Crystal	Functional	Interfacial work of separation [J m-2]	Work of adhesion (limited to the metal's work of cohesion) [J m-2]	Young–Dupré contact angle [°]	Interface spacing [angstrom]
Ag(001)/tungsten carbide-structured TaN(10−10) interface	r²SCAN+rVV10	1.39	1.39	86	2.24